DFT results

| Crystal | Space group | Case | Functional | Remark | Equilibrium activation energy for diffusion by the vacancy mechanism, relative to its most stable site [eV] |
|---|---|---|---|---|---|
| Mo | Im3̄m, #229 | La impurity | DFT (r2SCAN) | this method missed its lab check on differences between solutes | 4.03 |